DFT results

NaAlTi$_{3}$O$_{8}$ (Cm, no. 8) by HSE06 -> theoretical min. direct gap 4.44 eV